Task: estimate the PBEsol result for h-BN (P63/mmc) (-4.5% biaxial strain in the (0001) plane).
Answer: calculated band gap 3.83 eV
Measurements on unstrained BN (hexagonal, P63/mmc) find a band gap of 6.4 eV (approximate).

Task: estimate the PBE result for CuAu-ordered GaSb0.5As0.5 ((110) in-plane biaxial strain of -0.8%).
Answer: lowest ω_opt(Γ) (< 0 if imaginary) 59.31 1/cm